Calculated properties

Q: What does TASK give for a near-interface hydrogen interstitial in SiO2/4H-SiC(1-100) (amorphous SiO2 layer, 1.7 Å away from interface 1, bonded to 1 oxygen atom(s) when the charge is +1 and 1 when it is -1) (remark: one site in one model; shallow levels aren't counted; its rebonding leaves an atom further out short of a bond; involves a charge that breaks a bond of the interface's own; the H stays a proton, with its electrons on the stack's own atoms)?
A: The trap charge state in equilibrium with EF at Ev of 4H-SiC is 1 e and the stable charge state at the CBM of 4H-SiC is -1 e.